First-principles data

| Formula | Space group | Case | Theory | Remark | Result |
|---|---|---|---|---|---|
| zircon (ZrSiO4) | - | Zr vacancy defect (VZr), charge -3, spin 1/2, about Cs symmetry, nucleus: Zr with 8 O at 2.10 to 2.31 Å, 4.22 Å from the atom with the most spin | DD-PBE0 on HSE06 geometries | this charge is never the stable one; the state is in doubt; the isotropic part lacks core polarization | b(⁹¹Zr) (axial hf coupling, A∥ = a + 2b) -0.14 MHz |
| dissociation of adsorbed B2 into 2 B adatoms on the Al-terminated Al3Ta(110) surface | - | - | harmonic transition-state theory on optB88-vdW//rev-vdW-DF2 | the same calculation in rev-vdW-DF2 missed its lab check on barriers | log10 k_f(200 °C) in s⁻¹ -9.0; log10 k_f(300 °C) in s⁻¹ -5.1; log10 k_f(400 °C) in s⁻¹ -2.3; log10(k_rev/s⁻¹) at 300 °C, per site at unit coverages 9.0 |
| bare TiN(100) | - | reaction [C5H7O2]* + Mo(C6H6)2 → [C5H7O2]Mo(C6H6)* + C6H6 at a full inhibitor layer of acetylacetone (enol) (bound by Hacac → C5H7O2* + ½ H2; 3.4 per nm²), less one molecule per cell,, 1.78 nm² cell, gas at 10 Pa | transition-state theory on rev-vdW-DF2//r²SCAN+rVV10 | not checked against measurements; a structure isn't fully relaxed; from a constrained structure, not a true saddle; the top may be a constrained point on the way into the layer; with estimated vibrations | base-10 logarithm of the reactive sticking coefficient, 250 °C -17.0 |
| α-quartz SiO2 | P3221 | As on Si's site next to interstitial H, charge -1, spin 1/2, about C1 symmetry, nucleus: O with 1 Si at 1.60 Å and 1 As at 1.87 Å, 1.87 Å from the atom with the most spin | PBEsol on HSE06 geometries | this charge is never the stable one | ¹⁷O A_iso 0.93 MHz; electron–nuclear dipolar coupling constant T for ¹⁷O (A∥ = A_iso + 2T) -5.91 MHz; ¹⁷O quadrupolar coupling constant C_Q -5.97 MHz; Voronoi spin population of the atom 0.037 electrons |
| CClI2 + Cl channel of gas-phase CCl2I2 dissociation | - | - | ωB97M-V//ωB97X-D3(BJ) | not checked against measurements | bond cleavage energy at 0 K 2.87 eV |
| gas-phase reaction BCl2(NEtMe) → BCl(NEtMe) + Cl | - | - | ωB97M(2)//PBE0-D3(BJ) | not checked against measurements | bond dissociation enthalpy at 298 K 504.7 kJ mol⁻¹ |
| bare (0001)-oriented ruthenium surface | - | surface Ru atom (bonded to 12 Ru; 2.0 Å below the surface's top heavy atom; one of 16 alike) | RPBE ΔSCF on r²SCAN+rVV10 geometries | - | E_B(Ru 3d5/2) (E_F = 0, calibrated to one experimental line) 280.16 eV; ΔE_B(Ru 3d5/2) relative to the substrate line 0.16 eV |
| gaseous SiCl(OMe)3⁻ | - | doublet, anion of: chlorotrimethoxysilane | ωB97X-D3(BJ) | the ion is at best metastable | largest angle subtended at Si by two O atoms 103 ° |
| C | Fd-3m | Ge interstitial (Ge_{i}), at the energy minimum of the migration path | DFT (PBEsol) | the same calculation in r2SCAN missed its lab check | lowest principal value of the force dipole tensor at defect charge q = 0 (positive when it dilates the crystal) 40.9 eV; middle principal value of the elastic dipole tensor P_ij at q = 0 (positive = expands the crystal) 46.9 eV; elastic dipole tensor, max. principal value (q = 0, > 0 for expansion) 89.5 eV |
| In-Ga-Zn oxide (amorphous, 2:1:2 metal atomic ratio) | - | O atom (bonded to 1 Ga and 2 Zn; 3.28 Å from the defect) at interstitial H (charge -1; as a hydroxyl; nearest metals Ga at 2.5 Å, Ga at 2.6 Å, Zn at 2.7 Å, Zn at 2.7 Å and Zn at 3.0 Å) | LAK on r²SCAN geometries | such values missed their lab check; a learned potential made the glass; it may ionize in a larger cell; metals trap two of the electrons, and in HSE06 such forms are almost never as stable as charge +1; includes a lasting rearrangement of the glass | ¹⁷O NMR quadrupolar coupling parameter C_Q 4.18 MHz |
| Pt2CuIn | P4/mmm | relaxed using the r2SCAN functional | LAK | - | v_F (Fermi-surface average) 8.59 ×10⁵ m/s |
| CO adsorbed on Cl-terminated Si(100)-(2×1) with one Cl per dimer atom | - | associative (non-dissociative) adsorption at 0.85 nm⁻² | r²SCAN+rVV10 | not checked against measurements | E_ads (negative for stable adsorption) -0.10 eV |
| SiC (polytype 3C, space group F-43m, dopant Ga, Si-site dopant occupancy 3.7%, concentration 1.8×10²¹ cm⁻³) | - | neutral dopants in a periodic supercell, undoped r2SCAN lattice parameters, without SOC | HSE06 on r²SCAN geometries | not checked against measurements | E_VBM − E_F (pristine host, rigid bands, equal hole concentration) 0.185 eV; g(E_F) of the undoped host in the rigid-band model at equal hole concentration 1.3e+22 per eV per cm³ |
| free-standing (100) slab of monoclinic (P21/c) HfO2 with 6 cation layers | - | 2 HF adsorbed on each surface per 27 Å² cell | r²SCAN+rVV10 | not checked against measurements | average bond distance of surface fluorine coordinated by 1 cation 1.93 Å; average partial charge (Bader) on surface F attached to 1 cation -0.71 e; average bond length d_avg of surface O coordinated to 4 metal atoms 2.17 Å; average Bader charge of surface O_4c -1.34 e; mean d(M–OH) for surface OH bonded to 2 cations 2.12 Å; average Bader charge of surface OH bonded to 2 cations -0.64 e |
| ligand substitution reaction [Fe(NH3)2(H2O)4]³⁺ + NH3 → [Fe(NH3)3(H2O)3]³⁺ + H2O in water | - | - | LC-ωPBE-D3(BJ)/SMD//B3LYP-D4 with no outer waters | the same calculation in ωB97M-V/SMD missed its lab check; the method's mean absolute error on like measurements is 8.8 log units | log10 of the complex formation constant at 25 °C 7.3 |
| subsurface interstitial S under the Rh(111) surface | - | 1.8 S atoms/nm², most stable site up to 2.15 Å deep | r²SCAN+rVV10 on rescaled rev-vdW-DF2 geometries | the same calculation in rev-vdW-DF2 missed its lab check on pure metals; the slab may have a lower magnetic state; a host atom moved far off its site | S incorporation energy referenced to gaseous H2S minus H2 (negative means exothermic) -0.01 eV; ΔE relative to on-surface S 2.50 eV |
| bare (0001) surface of α-Al2O3 | - | surface Al atom (bonded to 6 O; 0.7 Å below the adsorbate-free surface's top heavy atom) beside the adsorbed product of the step SiMe2(NMe2)2 → SiMe2(NMe2)* + NMe2*, areal coverage of 0.73 per square nanometer | HSE06 ΔSCF on r²SCAN+rVV10 geometries | its lab check passed, but had no case like this; the product may have lower forms | ΔE_B(Al 2p3/2) relative to the substrate line 0.20 eV |
| gaseous HfCl2(NEtMe) | - | name: dichloro(ethylmethylamido)hafnium | ωB97X-D3(BJ) | - | distance from central Hf to ligand Cl 2.357 Å; d(Hf–N) 2.003 Å; Cl–Hf–Cl angle 121 °; smallest angle subtended at hafnium by its chlorine and nitrogen neighbours 117 °; largest chlorine–hafnium–nitrogen bond angle 122 ° |
| GaMe3 adsorbed on fluorinated anatase TiO2(101), with 5.2 terminal F and 5.2 bridging F per nm² | - | coverage 0.86 per nm², intact | r²SCAN+rVV10 | the gap nearly closes, so it's sensitive to the cell and method | shortest bond length between an Ga atom of the adsorbate and an F atom of the surface 2.28 Å; maximum adsorption-induced Ga–C bond length change 0.025 Å |
| N DB (backed by 2 Ga + 1 Al) near the Al2O3/Al0.25Ga0.75N(0001) interface | - | 1.1 Å into the Al0.25Ga0.75N from interface 2, the N face, (000-1), of Al0.25Ga0.75N against Al2O3, total charge 0, reaction: N-H + H′2 → N-H′ + HH′ | r²SCAN+rVV10 | one path at one site in one model; not checked against measurements | initial state (IS) energy with the noninteracting neutral passivated defect and H2 gas molecule as the reference 1.32 eV; TS energy vs. isolated neutral passivated site + H2(g) 3.91 eV; final-state energy relative to the isolated neutral passivated site and gas-phase H2 1.32 eV |
| H diffusion into the Ir(111) surface | - | most weakly bound H adatom at a coverage of 15.5 atoms/nm² (9 per cell), the rest remaining adsorbed, from its most stable surface site to its most stable subsurface site within 2.15 Å of the surface | RPBE on rescaled rev-vdW-DF2 geometries | not checked against measurements; a lower route may have been missed | effective barrier for the overall process, ZPE not included 0.99 eV |
| gaseous Zr(MeCp)Me(OMe) | - | name: methoxo(methyl)(methylcyclopentadienyl)zirconium | ωB97X-D3(BJ) | - | stockholder (Hirshfeld) charge on Zr 0.52 e; Hirshfeld charge on the MeCp ligand -0.05 e; q_Hirshfeld(CH₃) -0.25 e; Hirshfeld charge of the OMe group -0.22 e; Hirshfeld N_α − N_β for the Zr atom 0.85; Hirshfeld spin population of the methylcyclopentadienyl group 0.12 |
| In3AlAs4 | P-43m | In-site Ga (GaIn), chemically ordered alloy | r²SCAN+rVV10 with HSE06 band edges | - | only stable charge state 0.00 e |
| CH3CH(ads) → CH3(ads) + CH(ads) on γ-TiAl(110) with Al termination | - | - | rev-vdW-DF2 | this method missed its lab check | intrinsic activation energy of the surface step, from the adsorbed reactant 1.42 eV |